Computed values

| compound | space group | system | theory | remark | result |
|---|---|---|---|---|---|
| gas-phase dissociation GeH3Ph → GeH3 + Ph | - | - | CCSD(T)//ωB97X-D3(BJ) | not checked against measurements | bond dissociation energy (BDE) at 0 K 3.78 eV |
| wurtzite-type Al0.67Sc0.33N with lanthanum substituted on 16.7% of the cation sites | - | (0001) film at +3% biaxial strain, one quasi-random Al24Sc16La8N48 cell | HSE06 on r2SCAN+rVV10 geometries | this method missed its lab check | calculated energy gap (counting any defect levels) 3.09 eV |
| Cu3Al | Pmmn | 0.2 at.% excess Cu, with the a axis shorter than b | RPBE + transition-state theory with r2SCAN vibrations | the same calculation in r2SCAN missed its lab check on diffusion in compounds; leaves out a mechanism that could be faster; a lower path may exist | Ea of the formula-unit net-transport diffusivity (not tracer) at 300 °C, ∥ a 2.11 eV; lg(D∥a/(cm²/s)) for net, non-tracer transport of complete formula units, T = 100 °C -27.0; lg(D∥a/(cm²/s)) for net, non-tracer transport of complete formula units, T = 300 °C -17.8; lg(D∥a/(cm²/s)) for net, non-tracer transport of complete formula units, T = 400 °C -15.1 |
| the aqueous cleavage of the B-N bond of B(OH)2-NHB(NH2)2 (a cluster model of boron nitride) by water (helped by H3PO4) | - | 3 further explicit waters, etchant at 1 mol/L, associative path | r2SCAN-D4/SMD//B3LYP-D4 | this method missed its lab check; in ωB97M-V/SMD it lies below a neighboring minimum, so is no barrier from that side | ΔG of TS2 vs. separated reactants (H transfer, 25 °C) 8.1 kJ mol⁻¹ |